[r²SCAN+rVV10] Ba4Pt2Cl [R-3m]: reflectance at 450 nm = 16 %, reflectance at 550 nm = 15 %, reflectance at 633 nm = 33 %, reflectance at 650 nm = 38 %
[r2SCAN meta-GGA] tetragonal TiNb7 [I4/mmm]: reflectance at 450 nm = 55 %, reflectance at 550 nm = 52 %, reflectance at 633 nm = 54 %, reflectance at 650 nm = 56 %
[r2SCAN meta-GGA] cubic LaScGa2 [Fm-3m]: reflectance at 450 nm = 53 %, reflectance at 550 nm = 60 %, reflectance at 633 nm = 62 %, reflectance at 650 nm = 61 %
[r2SCAN meta-GGA] orthorhombic Ba2Zn2Sn3 [Cmcm]: reflectance at 450 nm = 55 %, reflectance at 550 nm = 58 %, reflectance at 633 nm = 58 %, reflectance at 650 nm = 58 %
[r2SCAN meta-GGA] thiospinel CuTi2S4 [Fd-3m]: reflectance at 450 nm = 32 %, reflectance at 550 nm = 41 %, reflectance at 633 nm = 35 %, reflectance at 650 nm = 35 %
[r2SCAN meta-GGA] LaMgPd4Ga2 [R-3m]: reflectance at 450 nm = 44 %, reflectance at 550 nm = 58 %, reflectance at 633 nm = 66 %, reflectance at 650 nm = 69 %
[r2SCAN meta-GGA] tetragonal Ti4CrCo3 [P4/mmm]: reflectance at 450 nm = 56 %, reflectance at 550 nm = 51 %, reflectance at 633 nm = 49 %, reflectance at 650 nm = 49 %
[r2SCAN meta-GGA] tetragonal FeNiP [P4/nmm]: reflectance at 450 nm = 49 %, reflectance at 550 nm = 51 %, reflectance at 633 nm = 58 %, reflectance at 650 nm = 58 %